- SiGe [Pmma], (001) surface, 22.4 Å film, hydrogen-capped: DFT-PBEsol (remark: doubtful: it includes the strain energy of another functional's geometry) E_surf with the bulk solid and H2 molecules as reference states 0.574 J/m^2
- diamond-cubic Ge [Fd-3m], (111) surface, 6.7 Å film, hydrogen-capped: PET-OMat-S (machine-learned potential) E_surf with the bulk solid and H2 molecules as reference states 0.213 J/m^2
- zinc blende carborundum, (110) surface, slab thickness 9.3 Å, H-passivated: DFT (LDA) (remark: doubtful: it includes the strain energy of another functional's geometry) E_surf with the bulk solid and H2 molecules as reference states -0.180 J/m^2
- diamond cubic elemental silicon [Fd-3m], (111) surface, slab thickness 6.3 Å, H-passivated: DFT-PBEsol E_surf with the bulk solid and H2 molecules as reference states 0.131 J/m^2